Computed values

## O_i near the Al2SiO5/GaN(0001) interface, 1.3 Å into the GaN from interface 2, the N face, (000-1), of GaN against Al2SiO5, bonded to 4 Ga at charge +2, bonded to 3 Ga at charge -2
TASK results
remark: one site in one model; includes a wider rearrangement of the stack; the same calculation in HSE06 missed its lab check
transition level above valence band of GaN (0/-2): 2.13 eV

## N vacancy with added H near the interface of SiO2 on the polar faces of GaN, 1.3 Å from the SiO2/Ga-face GaN(0001) interface (interface 1), on the GaN side
HSE06 results
remark: one site in one model; the passivant doesn't stay bonded at the defect; includes a wider rearrangement of the stack; its depth differs with its charge; this method missed its lab check
transition level above valence band of GaN (+4/+2): 1.43 eV

## an N vacancy with added F near the interface of Si3N4 on the polar faces of GaN, 1.4 Å into the GaN from interface 1, the Ga face, (0001), of GaN against Si3N4
TASK results
remark: one site in one model; a metastable level in HSE06; the same calculation in HSE06 missed its lab check
transition level above valence band of GaN (+2/+1): 2.72 eV
transition level above valence band of GaN (+1/0): 1.96 eV